Computed values

When WGe2 (Pnma, no. 62) is calculated with SCAN, the V/N is 15.4 Å³/atom.
We ran vdW-DF2 on Rh2O3(II)-type Fe2O3 (Pbcn) and found that its magnetic moment is 1.56 μB per atom. In the lab, Fe2O3 (maghemite) shows a saturation moment per atom of 0.476 μB (powder).
We ran DFT-HSE06 on Mg2WMoN4 (P-6m2, no. 187) and found that its computed band-gap energy is 1.09 eV.
When W2VSe4Te2 (P3m1) is calculated with DFT-HSE06, the magnetic moment is 0.11 μB per atom.
We ran DFT-r2SCAN on Li2TlCl5 (I4mm) and found that its median photon energy hν for optical transitions is 9.015 eV.
When TlVF8 (Amm2, no. 38) is calculated with evGW0@r²SCAN, the computed band-gap energy is 4.62 eV.
When fergusonite GdNbO4 is calculated with DFT-PBEsol, the magnetic moment is 1.17 μB per atom.
We ran MACE-MPA-0 (machine-learned potential) on Cs6O2ClBr (Cmmm) and found that its minimum optical phonon frequency ω_min at the Γ point (imaginary modes negative) is -45.82 cm-1.
We ran optB86b-vdW on C9H5F3MoO3 (P1, no. 1) (at 8 GPa) (remark: doubtful) and found that its harmonic mean of the directional hole effective masses is 4.631 mₑ.
We ran N12 on wurtzite ZnTe (P63mc) (-2.4% biaxial strain in the (10-10) plane, other dimensions held) and found that its harmonic mean of the directional hole effective masses is 0.268 mₑ, its strain energy is 13.01 meV per atom and its average of the two in-plane principal stresses (tension taken as positive) is -3.063 GPa. In experiments on unstrained ZnTe (zincblende, F-43m), the hole mass is 0.68 m_e (300 K).
When SnSTe (P3m1, no. 156) is calculated with HSE03+SOC, the computed band-gap energy is 0.00 eV.
When Rh2Pt5 (C2/m, no. 12) (+1% uniaxial strain along [100]) is calculated with MS-PBEl, the density of states N(E) averaged over approximately EF ± 0.2 eV is 1.773 states/eV per atom.